Computed values

Compound, Space group, System, Functional, Remark, d_min(Ti–N) at peak stress (neighbor pairs of the unstrained lattice) [Å], d_max(Ti–N) at peak stress over pairs that are neighbors at zero strain [Å]
TiN, Fm-3m, "in tension along [210], other stresses relaxed", DFT (r2SCAN), past the first instability in r2SCAN, 2.07, 2.38